Computed values

At the HISS level, a phosphorus atom occupying an oxygen lattice site in quartz (SiO₂) [#154] (total magnetization (μB): 1 for q = +2, 2 for q = +1, metastable minimum for q = +2) (remark: it has rearranged away from the named sites; the spin is unsure; one vibration describes it poorly; such values missed their lab check) shows a Huang–Rhys factor in charge state +2, starting from the geometry of charge state +1 of 56, an effective mode energy in charge state +2, one-dimensional +2/+1 configuration coordinate of 43 meV, a Huang–Rhys factor in charge state +1, starting from the geometry of charge state +2 of 170, an effective mode energy in charge state +1, one-dimensional +2/+1 configuration coordinate of 16 meV and a full width at half maximum of the emission band at 0 K for electron capture at charge +2 of 0.66 eV.